Simulation summary

When S on O's site in monoclinic ZrO2 (P21/c) (on the 4e site with 3 Zr + 1 O neighbours at a mean 2.21 Å) is calculated with r2SCAN with HSE06 band edges (remark: a further charge may be stable), the maximum stable charge state, q_max is 6 e. We ran DD-RSH-CAM on C_Nb in B-niobia (remark: this method missed its lab check) and found that its maximum stable charge state, q_max is 3 e and its lowest stable charge state q is -1 e. We ran HSE06 hybrid DFT on interstitial N in α-GeTe (R3m) (remark: a lower state may be missing; a further charge may be stable; this method missed its lab check) and found that its maximum stable charge state, q_max is 0.00 e. We ran HSE06 hybrid DFT on Cr_i in cubic boron nitride (remark: a lower state may be missing; a charge may not be stable; this method missed its lab check) and found that its maximum stable charge state, q_max is 3 e and its lowest stable charge state q is -2 e. We ran HSE06 hybrid DFT on Cr_i in indium monoantimonide-I (remark: a lower state may be missing; a further charge may be stable; this method missed its lab check) and found that its maximum stable charge state, q_max is 1 e and its lowest stable charge state q is 0.00 e. We ran DD-RSH-CAM on Sc_Al in wurtzite aluminium nitride and found that its maximum stable charge state, q_max is 1 e. When As_Al in rhombohedral lanthanum aluminum oxide is calculated with HSE06 hybrid DFT (remark: a further charge may be stable), the maximum stable charge state, q_max is 2 e and the lowest stable charge state q is 0.00 e. We ran HSE06 hybrid DFT on Si_O in hafnium dioxide (Pca2_1, #29) (at the 4a Wyckoff position with 3 Hf + 1 O neighbours, average distance 2.21 Å) (remark: a further charge may be stable) and found that its maximum stable charge state, q_max is 6 e and its lowest stable charge state q is -2 e. When C_Y in cubic yttrium(III) oxide (Wyckoff 24d, CN = 6 (O), d_avg = 2.28 Å) is calculated with DD-RSH-CAM (remark: this method missed its lab check), the maximum stable charge state, q_max is 1 e. We ran r2SCAN with HSE06 band edges on B_Si in 4H-carborundum (P6_3mc, #186) (site 2b, first coordination shell 4 × C, average site–C distance 1.89 Å) (remark: this method missed its lab check) and found that its maximum stable charge state, q_max is 0.00 e and its lowest stable charge state q is -1 e. We ran DD-RSH-CAM on W on Ga's site in α-Ga2O3 (R-3c) and found that its maximum stable charge state, q_max is 3 e and its lowest stable charge state q is 0.00 e. We ran r2SCAN with HSE06 band edges on Pt on Al's site in CuAu-ordered GaAlAs2 (P-4m2) (an ordered alloy) (remark: a charge may not be stable) and found that its maximum stable charge state, q_max is 2 e and its lowest stable charge state q is -2 e. We ran DD-RSH-CAM on C_i in GeSi3 (P-4m2, #115) (alloy with an ordered atomic arrangement) (remark: a lower state may be missing; this method missed its lab check) and found that its maximum stable charge state, q_max is 1 e. We ran HSE06 hybrid DFT on interstitial P in HfZrO4 (P-1) (an ordered alloy) (remark: a lower state may be missing; this method missed its lab check) and found that its maximum stable charge state, q_max is 5 e and its lowest stable charge state q is -3 e. We ran DD-RSH-CAM on Mo_i in indium aluminum nitride InAl7N8 (Cm, #8) (alloy with an ordered atomic arrangement) (remark: a lower state may be missing; a further charge may be stable; a charge may not be stable; this method missed its lab check) and found that its maximum stable charge state, q_max is 5 e. We ran DD-RSH-CAM on As on Ti's site in rhombohedral BaTiO3 (R3m) (remark: this method missed its lab check) and found that its maximum stable charge state, q_max is 1 e and its lowest stable charge state q is -1 e.